Calculations on a vdW stack of 5 WS2 monolayers ordered AbA/BcB/AbA/BcB/AbA from the bottom up (atomic planes listed from the bottom, A/B/C for anions and a/b/c for cations) with optB86b-vdW (remark: not checked against measurements) yield a lattice parameter fixed to that of the isolated monolayer of 3.168 Å, a per-interface interlayer cohesive energy of 25.10 meV/Å², an electrostatic potential of the top vacuum region relative to the bottom one of 0.0 mV and a vertical 2D polarization (up is positive) of 0.000 pC/m.
Calculations on a van der Waals stack of 5 MoS2 monolayers in AbA-BcB-AbA-CaC-AcA registry (atomic planes listed from the bottom, A/B/C for anions and a/b/c for cations) with LDA (remark: not checked against measurements) yield a lattice parameter fixed to that of the isolated monolayer of 3.120 Å, an electrostatic potential of the top vacuum region relative to the bottom one of 81.9 mV and a vertical 2D polarization (up is positive) of 0.725 pC/m.
Calculations on a stack of MoS2, WS2 and WS2 (bottom to top) in AbA BcB AbA stacking (sites lettered from the bottom, anions in capitals, strained to a common lattice) with LDA (remark: not checked against measurements) yield a cell parameter a of 3.127 Å, an electrostatic potential of the top vacuum region relative to the bottom one of 39.6 mV and a vertical 2D polarization (up is positive) of 0.351 pC/m.
With rev-vdW-DF2, we obtain for 2L-HfS2 (antiparallel, AbC AcB → AbC BaC sliding) (in-plane lattice strained +2% along both axes, site letters run upward, cations lowercase and anions uppercase) (remark: not checked against measurements) a cell parameter a (kept at the isolated-layer value, including the applied strain) of 3.689 Å, a shift in the vacuum electrostatic potential step, Δ(V_above − V_below) of -52.3 mV, a reversible 2D polarisation P⊥ (half the absolute change in perpendicular dipole moment per unit area) of 0.231 pC/m, a monolayer (1L) 2D stiffness C11 of 74.4 N/m and a monolayer (1L) 2D stiffness C12 of 10.0 N/m.
Calculations on a 4-layer stack of BN in Ab Ca Ac Ca stacking (atomic planes listed from the bottom, A/B/C for anions and a/b/c for cations) with LDA (remark: not checked against measurements) yield a lattice parameter fixed to that of the isolated monolayer of 2.489 Å, an electrostatic potential of the top vacuum region relative to the bottom one of -151.3 mV and a vertical 2D polarization (up is positive) of -1.340 pC/m.
Calculations on an α-In2Se3 bilayer with inward-facing fourfold-coordinated sides along the AcBbA BcCaB → AcBbA CaAbC sliding path (in-plane lattice strained +1% along both axes, site letters run upward, cations lowercase and anions uppercase) with r2SCAN+rVV10 (remark: not checked against measurements; a layer's own planes slip at some shifts, so it may keep its form only by symmetry) yield a cell parameter a (kept at the isolated-layer value, including the applied strain) of 4.068 Å, a shift in the vacuum electrostatic potential step, Δ(V_above − V_below) of -7.7 mV, a reversible 2D polarisation P⊥ (half the absolute change in perpendicular dipole moment per unit area) of 0.034 pC/m, an Eb of 15.03 meV/Å² and a maximum lateral force per unit area during interlayer sliding of 322 MPa.
With r2SCAN+rVV10, we obtain for a 4-layer stack of InSe in AbbA CaaC AbbA BaaB stacking (atomic planes listed from the bottom, A/B/C for anions and a/b/c for cations) a lattice parameter fixed to that of the isolated monolayer of 4.005 Å.
Calculations on 4-layer MoSe2 with AbA BcB AbA BaB stacking (atomic planes listed from the bottom, A/B/C for anions and a/b/c for cations) with LDA (remark: not checked against measurements) yield a lattice parameter fixed to that of the isolated monolayer of 3.244 Å, an electrostatic potential of the top vacuum region relative to the bottom one of -0.9 mV and a vertical 2D polarization (up is positive) of -0.008 pC/m.